Calculated properties

Rb3BiSe4 in I-43m
functional: DFT (PBEsol)
electron effective mass m*: 0.55 mₑ

BaSnN2 in I-42d
functional: DFT (r2SCAN)
electron effective mass m*: 0.32 mₑ

RbMgN3O6 in R3
functional: DFT (r2SCAN)
remark: doubtful
electron effective mass m*: 3.68 mₑ

LiCa2AgF6 in R3
functional: DFT (r2SCAN)
electron effective mass m*: 0.66 mₑ

BaMg2As2O8 in R-3
functional: N12
electron effective mass m*: 0.48 mₑ

CsAgSiF6 in P312
functional: DFT (PBEsol)
electron effective mass m*: 0.67 mₑ

K2CaCd2Te4 in C2/m
functional: PBEsol+D3
electron effective mass m*: 0.18 mₑ

CsLiCdS2 in I-4m2
functional: DFT (r2SCAN)
electron effective mass m*: 0.28 mₑ

Cs2SrH4 in I4/mmm
functional: DFT (PBEsol)
electron effective mass m*: 0.68 mₑ

Rb2Ag2TiSe4 in C222
functional: optB88-vdW
remark: doubtful
electron effective mass m*: 0.97 mₑ

Cu2CaSiS4 in I-42m
functional: AK13
electron effective mass m*: 1.23 mₑ

Na4Br3I in I-42m
functional: DFT (PBEsol)
electron effective mass m*: 0.39 mₑ

K3AuSeS in R3c
functional: DFT (r2SCAN)
electron effective mass m*: 0.47 mₑ

Mg8SeTe7 in P3m1
functional: hybrid DFT (HSE06)
electron effective mass m*: 0.26 mₑ

Ba2SrCaO4 in P2/m
functional: DFT (r2SCAN)
electron effective mass m*: 0.54 mₑ

PbBi2SnO6 in R3
functional: DFT (PBEsol)
electron effective mass m*: 0.82 mₑ

Pb2Ge2STe3 in R3m
functional: DFT (PBEsol)
electron effective mass m*: 0.15 mₑ

MgHg2Zn2Se5 in I-4m2
functional: TASK
electron effective mass m*: 0.14 mₑ

wurtz-stannite AgCd2GaSe4 in Pmn21
functional: SG4
electron effective mass m*: 0.06 mₑ

LiAgGa2S4 in I-4
functional: TASK
electron effective mass m*: 0.34 mₑ

PdSnSeS2 in C2/m
functional: r2SCAN+rVV10
electron effective mass m*: 0.35 mₑ

Na2Be2SbAs in P-3m1, superlattice period 2 + 2
functional: DFT (PBEsol)
electron effective mass m*: 0.55 mₑ

CsRbMg2Bi2 in P4mm
functional: HISS+SOC
electron effective mass m*: 0.08 mₑ

MgPb3S2Se2 in R-3m
functional: BEEF-vdW
electron effective mass m*: 0.27 mₑ